DFT results

Task: estimate the harmonic transition-state theory on optB88-vdW//rev-vdW-DF2 result for the surface reaction SiH4_ads → SiH3_ads + H_ads on CoSi(100), Co/Si termination (remark: the same calculation in rev-vdW-DF2 missed its lab check on barriers; the saddle has no imaginary mode on a rigid slab; it probably has a faster way to split; the saddle is mainly another motion than the bond's breaking).
Answer: log10 of the forward rate constant in s⁻¹ at 200 °C 12.2, log10 of the forward rate constant in s⁻¹ at 300 °C 12.3, log10 of the forward rate constant in s⁻¹ at 400 °C 12.4, log10 k_b (s⁻¹ per site, unit coverages) at 300 °C 10.0 and log10 of the reactive sticking probability at 300 °C 0.0

Q: What does HSE06 on r²SCAN geometries give for an In atom (bonded to 6 O; 2.68 Å from the defect) at interstitial H (charge +1; as a hydroxyl; nearest metals Ga at 2.5 Å, Ga at 2.5 Å, In at 2.7 Å, In at 2.7 Å and In at 3.0 Å) in a-InGaZnO4 cooled at a rate of 3 × 10¹² K/s (remark: such values missed their lab check, which had only other elements; a learned potential made the glass; the sign means little, as η is near 1)?
A: The C_Q(¹¹⁵In) is 259 MHz.

Task: estimate the ωB97M-V without VV10//ωB97X-D3(BJ) result for gaseous PdF4 (name: palladium tetrafluoride).
Answer: μ_tot 0.01 D

Q: What does r²SCAN+rVV10 give for the band of the As-H stretch of AsH2 bonded to Ge (the higher in wavenumber of 2 such; one mode per cell) at the reacting site after the step AsH3(g) → AsH2* + H* (at neighbouring atoms of two dimers in one row (bare Ge and bare Ge)) on clean, 2×1-reconstructed (001) face of silicon (2.4 nm² cell) (remark: the product may have lower forms)?
A: The harmonic frequency is 2155 cm-1, the Morse-estimated fundamental ν_01 is 2076 cm-1 and the harmonic band position after H → D exchange is 1534 cm-1.

Q: What does HSE06 on r²SCAN geometries give for an In atom (bonded to 5 O; 2.53 Å from the defect) at interstitial H (charge -1; as a hydroxyl; nearest metals In at 2.5 Å, In at 2.6 Å, In at 2.8 Å, Zn at 2.8 Å and Ga at 3.0 Å) in amorphous oxide with a metal composition of In:Ga:Zn = 1:1:2 (remark: such values missed their lab check, which had only other elements; a learned potential made the glass; metals trap two of the electrons, and in HSE06 such forms are almost never as stable as charge +1; includes a lasting rearrangement of the glass)?
A: The C_Q(¹¹⁵In) is 183 MHz.

Q: What does HSE06 hybrid DFT give for the point defect H_i in monoclinic HfO2 (P21/c) (net spin 0 μB at charge +1 and 1 μB at charge 0, in a metastable form at charge 0) (remark: one charge is never the lowest (negative U); the host also self-traps holes; such energies were too low in their lab check)?
A: The E_em^vert (h⁺ capture, initial q = 0) is 4.46 eV.

Q: What does r2SCAN meta-GGA give for a nearest-neighbor Sr_Hf–H_i pair in ordered Hf0.5Zr0.5O2 (Pc) (polar orthorhombic phase, Hf and Zr in alternate (001) planes, charge -1, C1 symmetry, local vibrational mode: the highest of 2, mainly a stretch of O-H)?
A: The 1D anharmonic fundamental frequency along this mode is 3432 cm-1, the anharmonic wavenumber of the first overtone is 6676 cm-1, the anharmonic fundamental ν_01 after H → D isotopic substitution is 2532 cm-1, the anharmonicity-corrected H/D isotopic wavenumber ratio is 1.356 and the relative anharmonic shift from the harmonic wavenumber is -5.0 %.

Task: estimate the HSE06 hybrid DFT result for the point defect Mg_Ti in anatase TiO2 (charge -1, spin 1/2, about C2v symmetry, nucleus: Mg with 6 O at 2.01 to 2.18 Å, part of the defect, 2.18 Å from the atom with the most spin) (remark: this charge is never the stable one; the isotropic part lacks core polarization).
Answer: smallest-magnitude principal value of the ²⁵Mg hyperfine tensor 0.96 MHz, ²⁵Mg principal hyperfine coupling constant of intermediate magnitude 1.73 MHz and principal value of A(²⁵Mg) with the greatest magnitude 1.76 MHz

Q: What does LAK on r²SCAN geometries give for an O atom (bonded to 1 In and 2 Ga at 1.85 to 2.13 Å) (the 2nd highest in coupling of 3 such) in amorphous In-Ga oxide (In:Ga = 1:5) (defect-free, quenched sample 2) (remark: such values missed their lab check; a learned potential made the glass)?
A: The ¹⁷O quadrupolar coupling constant C_Q is 5.44 MHz.

Task: estimate the HISS result for vacant O site in amorphous In–Ga–Zn oxide (In:Ga:Zn = 1:4:1) (174-atom sample no. 1, Fermi level at the conduction band minimum, against ½O2) (remark: a learned potential made the glass; not checked against measurements).
Answer: defect formation energy at the lowest-energy site, q = +2 2.97 eV

Q: What does PBE0-D3(BJ) give for the gas-phase reaction InMe2(NHiPr) → InMe2 + NHiPr (remark: not checked against measurements)?
A: The enthalpy of bond dissociation at 298 K is 279.8 kJ mol⁻¹ and the molar reaction entropy Δ_rS_m at 298 K and 1 bar is 190 J/(mol K).

Q: What does PBE0-D3(BJ) give for gaseous Cu(hfac)(C2H4) (hfac: hexafluoroacetylacetonato)?
A: The central-atom-to-ligand Cu-O distance is 1.936 Å, the central-atom-to-ligand Cu-C distance is 1.973 Å, the intrinsic atomic orbital (IAO) charge of the central Cu atom is 0.92 e and the net atomic charge of the central copper atom by Bader partitioning is 0.77 e.